Computed values

Formula; System; Functional; Mean anion shift relative to the cation sublattice [Å]; Effective charge of an anion over its travel [e]
Sr-substituted polar orthorhombic Hf₀.₅Zr₀.₅O₂ with Sr on 3.12% of cation sites and 1.56% of the O sites vacant to compensate it; (001) film with εxx = εyy = +3% in the film plane, one Zr₁₆Hf₁₅SrO₆₃ SQS supercell, homogeneous reversal via space group Pbcm, O atoms traversing the cation planes; r²SCAN+rVV10; 0.762; -2.10